β-Ga2O3 (C2/m), N on O's site next to a vacancy of Ga, on the Ga site with 4 O neighbours at a mean 1.84 Å and the O site with 3 Ga neighbours at a mean 1.87 Å, net spin 1 μB at charge -1 and 0 μB at charge -2, in a metastable form at charge -1; DFT (r2SCAN) (remark: one charge is never the lowest (negative U); from an extrapolated curve; such barriers missed their lab check, and real ones can be far lower); ΔE_b for e⁻ capture (Marcus), initial charge state -1 0.01 eV
an O vacancy near the interface of amorphous SiO2 on β-Ga2O3(-201), 2.9 Å into the β-Ga2O3 from interface 1, at a site bonded to 4 Ga; hybrid DFT (HSE06) (remark: one site in one model; not converged with the cell's size; this method missed its lab check); disproportionation energy U_eff for 2 D^q → D^(q+1) + D^(q−1), q = +1 -0.97 eV; disproportionation energy U_eff for 2 D^q → D^(q+1) + D^(q−1), q = -1 -1.04 eV
β-Si3N4(0001) surface with 6.0 NH2/nm² and 6.0 NH/nm², reaction N-H* + TiF4 → N-TiF3* + HF (first ligand exchange), lateral cell size 1.50 nm²; transition-state theory on HSE06-D3(BJ)//r2SCAN+rVV10 with a ωB97M-V cluster correction (remark: r2SCAN+rVV10 missed its lab check on barriers; the products lie above the transition state); log10 of the number of barrier crossings per second per free site from the gas at 1 Torr and 300 °C -0.1; log10 of the number of barrier crossings per second per free site from the gas at 1 Torr and 400 °C 0.1; log10 of the rate constant (s⁻¹) for reaction from the adsorbed state at 100 °C -4.9; log10 of the rate constant (s⁻¹) for reaction from the adsorbed state at 200 °C -1.0; log10 of the rate constant (s⁻¹) for reaction from the adsorbed state at 300 °C 1.5; log10 of the rate constant (s⁻¹) for reaction from the adsorbed state at 400 °C 3.2
wurtzite ZnO with Na on 4.17% of the cation sites and compensating vacancies on 2.08% of the O sites, no applied stress, one quasirandom Zn46Na2O47 supercell, single-domain homogeneous reversal by way of the h-BN-type structure; r2SCAN+rVV10; saddle-point volume per cation site 22.62 Å3; ratio of lattice constants c/a at the transition state 1.302; theoretical band gap (at the transition state) 1.25 eV
Si, pair made of interstitial Fe and substitutional B, net spin moment: 4 μB for charge +1, 3 μB for charge 0; DFT (r2SCAN) (remark: one charge would lose its carrier to a band; from an extrapolated curve; such barriers missed their lab check, and real ones can be far lower); height of the crossing point above the initial-state minimum in the configuration coordinate diagram, hole capture at q = 0 0.15 eV
Ge(111) surface with each top-layer Ge bonded to one H, after 21.7 O/nm² are adsorbed, A = 1.25 nm² per surface cell; r2SCAN+rVV10 (remark: a rebuilt layer, which a real surface needn't reach; this method missed its lab check on level shifts); vacuum level offset between the modified and unmodified surfaces (modified minus unmodified), referenced to the bulk-like region of the slab 1.48 eV
Sb adatom at a close-packed Ta(110) step; RPBE (remark: not checked against measurements); ΔE_ads at the bottom of the step, from the free atom (negative for exothermic adsorption) -4.628 eV
gallium zinc oxide (amorphous, 2 Ga per 1 Zn), Ga atom (bonded to 4 O; 2.92 Å from the defect) at interstitial H (charge -1; as a hydroxyl; nearest metals Ga at 2.2 Å, Ga at 2.2 Å, Zn at 2.4 Å, Ga at 2.9 Å and Ga at 3.1 Å); HSE06 on r2SCAN geometries (remark: such values missed their lab check; a learned potential made the glass; metals trap two of the electrons); ⁷¹Ga NMR quadrupolar coupling parameter C_Q -16.6 MHz
Al3Pd2 (P-3m1, trigonal), free-standing 3.1 nm thick (0001) film, 30-atomic-layer slab, Al-terminated on both sides, unrelaxed spacing of 1.02 Å to the subsurface Pd layer; RPBE on rescaled r2SCAN geometries (remark: not checked against measurements); energy per atom relative to the bulk crystal at 0 K 0.087 eV/atom; excess energy per unit nominal surface area at 0 K 1.32 J m-2
amorphous SiO2 with 4.1 nm⁻² Si-CH3, one impact of a neutral 35 eV Ar atom, θ_i = 0°, aim point 0.1 Å off the centre of the largest gap between the top atoms, impact parameters 1.83 Å to O (1.7 Å below the top) and 1.53 Å to O (2.5 Å below the top), T = 0 K, depth zero at the host's topmost atom and positive inward; r2SCAN molecular dynamics (remark: the total energy wasn't well conserved; one trajectory, not a mean; a learned potential made the glass); total kinetic energy of the slab atoms after 1 fs 0.00 eV; total kinetic energy of the slab atoms after 6 fs 0.00 eV; total kinetic energy of the slab atoms after 11 fs 0.01 eV; total kinetic energy of the slab atoms after 16 fs 0.03 eV; total kinetic energy of the slab atoms after 21.1 fs 0.20 eV; total kinetic energy of the slab atoms after 26.3 fs 0.97 eV
sublimation In2(C4H7O3)2(Me)4(s) → In2(C4H7O3)2(Me)4(g) (C4H7O3 has SMILES COC(=O)C(C)[O-]), molecular crystal, space group P21; rev-vdW-DF2 (remark: this method missed its lab check on differences between like compounds; this functional's sublimation energies depend on the pseudopotentials); ΔE_sub (static, no vibrations) 137.9 kJ mol⁻¹; sublimation enthalpy ΔH_sub at 298 K 130.9 kJ mol⁻¹; cohesive energy of the crystal relative to unrelaxed molecules 143.7 kJ mol⁻¹; intramolecular energy change on going from the crystal conformation to the relaxed gas-phase conformation -5.8 kJ mol⁻¹
Ru substituting for Ti at the coincidence interface of C54 TiSi2(001) with Ru(0001), one solute per 0.79 nm² of interface, 1:3 commensurate surface cells, twist angle 29.9°, in-plane strains of 2% and 1.4% in Ru, axes chosen so that a < b < c; RPBE (remark: the same calculation in r2SCAN missed its lab check; an idealized interface, with no sites tried inside the Ru; the conductor would break within itself first); change in Griffith work of interfacial separation per solute atom (Rice-Wang, negative if embrittling), solute on the TiSi2 fracture surface -0.26 eV
bare θ-TaN(0001), ending in Ta, C atom (in C4H12NSi; bonded to 3 H and Si, and to Ta of the surface) of reacted SiMe3(NMe2) (split into C4H12NSi (on Ta), CH2 (on Ta) and H (on Ta)), surface coverage 1.12 nm⁻²; RPBE ΔSCF on r2SCAN+rVV10 geometries (remark: its lab check passed, but had no case like this; the surface is metastable, as it has a lower form; other products may be lower); C 1s core-level binding energy relative to E_F (calibrated against one experimental peak) 283.91 eV
cubic Sc2O3 (Ia-3, cubic), interstitial Ga diffusion, path: the lowest for long-range travel, charge +3; DFT (r2SCAN) (remark: a rival form or path lies close; not checked against measurements); migration energy E_m at ΔV/V_0 = -1.5% (hydrostatic) 1.565 eV; migration energy E_m at ΔV/V_0 = +1.5% (hydrostatic) 1.345 eV; migration energy at -1% strain under uniaxial stress along [110], most favorable orientation 1.418 eV; migration energy at +1% strain under uniaxial stress along [110], most favorable orientation 1.358 eV
β-SiC, Ni replacing Si, 3C polytype, charge +1, spin 1/2, about C3v symmetry, nucleus: Si with 4 C at 1.87 to 1.89 Å, 3.13 Å from the atom with the most spin, mean of 3 alike; r2SCAN on HSE06 geometries; Voronoi atomic spin population ρ 0.013 electrons
gallium zinc oxide (amorphous, 1 Ga per 5 Zn), O atom (neighbours Zn at 1.88 Å (which has 4 O), Zn at 1.89 Å (3 O), Zn at 1.95 Å (4 O), Zn at 2.09 Å (5 O); 2.82 Å from the defect) at interstitial H (charge -1; as H on metal; nearest metals Zn at 1.6 Å, Zn at 1.8 Å, Zn at 3.0 Å, Zn at 3.0 Å and Zn at 3.2 Å); LAK ΔSCF on r2SCAN geometries (remark: not checked against measurements; a learned potential made the glass; usually not the lowest form at this charge; without the cell's charged background, about 0.2 eV higher per unit of positive charge); oxygen 1s core-level binding energy minus its mean value in the film without defects -0.45 eV
α-Al2O3, pair made of N replacing O and Ca replacing Al, charge -1, spin 1/2, about C1 symmetry, nucleus: N with 3 Al at 1.86 to 1.96 Å and 1 Ca at 2.31 Å, part of the defect and with the most spin; DD-PBE0 on HSE06 geometries; isotropic part of the nitrogen-14 hyperfine tensor 22.6 MHz; nitrogen-14 anisotropic hyperfine parameter (A∥ − a)/2 39.7 MHz; e²Qq/h (¹⁴N) 6.13 MHz; Voronoi atomic spin population ρ 0.863 electrons
Mo(PhEt)2 adsorbed on Mo(110) precovered with 4.6 H per nm², 1.75 nm² cell, PhEt: ethylbenzene; r2SCAN+rVV10//rev-vdW-DF2 (remark: the same calculation in rev-vdW-DF2 missed its lab check on clean surfaces); adsorption energy relative to that on the clean surface (positive = destabilized) 0.10 eV
HfZrO4 (Pc), Si on Hf's site next to W on Hf's site, polar orthorhombic phase, Hf and Zr in alternate (001) planes, charge 0, spin 1, about C1 symmetry, nucleus: O with 1 W at 2.06 Å, 1 Hf at 2.10 Å and 1 Zr at 2.14 Å, 2.06 Å from the atom with the most spin; r2SCAN on HSE06 geometries (remark: in a test radical the isotropic part was over 25% off the all-electron value); isotropic ¹⁷O hyperfine constant A_iso -1.80 MHz; A_dip(¹⁷O) (A∥ = A_iso + 2A_dip) 1.84 MHz
pristine Pt(111), ordered monolayer of the carboxylic acid C7H6O2 (R-COOH → RCOO* + ½ H2, R = phenyl); optB88-vdW on rev-vdW-DF2 geometries (remark: not checked against measurements; a small difference, which magnifies errors); reaction energy ΔE_r per molecule inserted into the monolayer (from 3.75 to 4.28 molecules/nm², negative if downhill) -1.4 eV; reaction energy ΔE_r per molecule inserted into the monolayer (from 4.28 to 5.00 molecules/nm², negative if downhill) -1.3 eV
parallel-stacked InTe bilayer (GaSe structure) along the AbbA BccB → AbbA CaaC sliding path, atomic planes listed from the bottom, A/B/C for anions and a/b/c for cations; DFT-LDA (remark: not checked against measurements; the LDA lacks long-range dispersion); interlayer adhesion energy 10.84 meV/Å²
shorted capacitor of polar (Pca21) Hf0.5Zr0.5O2 (001) on Ti-ended TiN(111) and under RuAl(110), 8 cation planes thick, ordered alloy, rock-salt TiN and CsCl-type RuAl strained to fit the film, abrupt single-domain model, polarization counted from cubic fluorite, polarized toward the top interface, at the interface that the polarization points toward; r2SCAN+rVV10 (remark: not checked against measurements; the film reconstructed here); Zr(film)–Ru(electrode) contacts per unit interface area 7.6 per nm²; minimum d(Zr–Ru) across the interface (film Zr, electrode Ru) 2.48 Å; interatomic distance averaged over Zr(film)···Ru(electrode) contacts 3.05 Å; Hf(film)–Ru(electrode) contacts per unit interface area 6.3 per nm²; minimum d(Hf–Ru) across the interface (film Hf, electrode Ru) 2.59 Å; interatomic distance averaged over Hf(film)···Ru(electrode) contacts 2.97 Å
CH3CCC(CH3)O adsorbed on Al/Rh-terminated RhAl(110) precovered with 5.9 O per nm², 1.01 nm² cell; RPBE//rev-vdW-DF2 (remark: the same calculation in rev-vdW-DF2 missed its lab check on clean surfaces; the surface itself rearranges); adsorption energy, with more negative values meaning stronger binding -1.42 eV; adsorption energy relative to that on the clean surface (positive = destabilized) 0.02 eV
bare TiN(100), ordered monolayer of the carboxylic acid C7HF5O2 (R-COOH → RCOO* + ½ H2, R = pentafluorophenyl); optB88-vdW on rev-vdW-DF2 geometries (remark: this kind of calculation missed its lab check); energetically most favorable coverage on a per-molecule basis (out of 2.8, 3.2 and 3.74) 3.74 molecules/nm²